Task: estimate the r2SCAN+D3(BJ) result for berndtite (tin disulfide) (P-3m1) (-3% biaxial strain in the (0001) plane).
Answer: a 3.549 Å, unit-cell edge length c 6.069 Å, ρ 4.587 g/cm3, mean distance to the closest neighbouring atom 2.539 Å, shortest Sn nearest-neighbour distance 2.539 Å and largest Sn–ligand distance in the first coordination shell 2.539 Å
When unstrained SnS2 (hexagonal, P-3m1) is measured, a = 3.65, c = 5.88 Å and the density is 4.5 g/cm³.

Task: estimate the r2SCAN result for ScIn2Ga2N5 (Imm2).
Answer: a 3.366 Å, lattice constant b 3.372 Å, unit-cell edge length c 23.94 Å, ρ 5.918 g/cm3 and mean distance to the closest neighbouring atom 2.035 Å

Q: What does PBEsol give for Mn2OsSi (Pmmm) (+1.2% biaxial strain in the (100) plane) (remark: doubtful)?
A: The a is 2.861 Å, the lattice constant b is 4.071 Å, the unit-cell edge length c is 4.156 Å, the ρ is 11.26 g/cm3, the mean distance to the closest neighbouring atom is 2.488 Å and the shortest Os nearest-neighbour distance is 2.488 Å.

Q: What does HSE06 give for Sr2ZnPAs (P21/m)?
A: The a is 7.525 Å, the lattice constant b is 4.227 Å, the unit-cell edge length c is 9.242 Å, the ρ is 4.097 g/cm3, the mean distance to the closest neighbouring atom is 2.598 Å and the β (conventional cell) is 107.2 °.